a-Al2O3 with OH coverage of 7.2 nm⁻², surface O atom (bonded to 3 Al; accepting an H bond from O; 2.9 Å below the adsorbate-free surface's top heavy atom) beside intact adsorbed SiH3Cl, at a coverage of 0.90/nm²
functional: r2SCAN ΔSCF on r2SCAN+rVV10 geometries
remark: its lab check passed, but had no case like this; one small patch, and a learned potential made the glass; the surface is metastable, as it has a lower form; a bond of the surface opens
O 1s XPS peak position on a binding-energy scale zeroed at the adsorbate-free surface's vacuum level and calibrated with one measured line: 536.04 eV
O 1s CLS relative to the substrate component: 0.00 eV
initial-state contribution to the O 1s core-level shift relative to the substrate peak: -0.08 eV
final-state component of the O 1s CLS (referenced to the substrate line): 0.08 eV

α-cristobalite SiO2(101) with 4.9 single silanols per nm², surface O atom (bonded to Si, and to W of the adsorbate; 0.1 Å below the adsorbate-free surface's top heavy atom) beside the adsorbed product of the step O-WF5* + Si2H6 → O-WHF4* + SiH2(SiH3)F (earlier: WF6 binds at O-H and loses F as HF), coverage 0.61 per nm²
functional: PBEsol ΔSCF on r2SCAN+rVV10 geometries
remark: its lab check passed, but had no case like this; the product may have lower forms
O 1s XPS peak position on a binding-energy scale zeroed at the adsorbate-free surface's vacuum level and calibrated with one measured line: 538.09 eV
O 1s CLS relative to the substrate component: 0.15 eV

hydroxylated monoclinic HfO2(001) surface (7.6 bridging OH/nm²), surface O atom (bonded to H and 2 Hf, and to Hf of the adsorbate; 0.2 Å above the adsorbate-free surface's top heavy atom) beside the adsorbed product of the step O-Hf(NEtMe)3* + H2O → O-Hf(NEtMe)2(OH)* + HNEtMe (earlier: Hf(NEtMe)4 binds at O-H and loses NEtMe as HNEtMe), at a coverage of 0.95/nm²
functional: r2SCAN ΔSCF on r2SCAN+rVV10 geometries
remark: its lab check passed, but had no case like this; the product may have lower forms
O 1s XPS peak position on a binding-energy scale zeroed at the adsorbate-free surface's vacuum level and calibrated with one measured line: 537.34 eV
O 1s CLS relative to the substrate component: 2.04 eV
initial-state contribution to the O 1s core-level shift relative to the substrate peak: 1.10 eV
final-state component of the O 1s CLS (referenced to the substrate line): 0.94 eV